| formula | symmetry | system | functional | remark | result |
|---|---|---|---|---|---|
| Cu2Mn3O8 | No. 12 | - | DFT-r2SCAN | - | largest atomic moment 2.50 μB; magnetisation 0.00 T; lead of parallel spins over the best other order -2 meV per magnetic atom |
| Li2Cu3Si | R-3m | - | DFT-r2SCAN | - | volume 13.2 Å³/atom |
| ZnBe3Te4 | No. 215 | (310) surface plane | r²SCAN+rVV10 | perhaps lowered by a distortion | surface energy 0.75 J/m2 |
| Ti2Se | No. 58 | (100) surface plane | the study of adsorption in BEEF-vdW (on RPBE's structures) | - | spread of the adsorption energy of H over BEEF-vdW's ensemble 0.08 eV |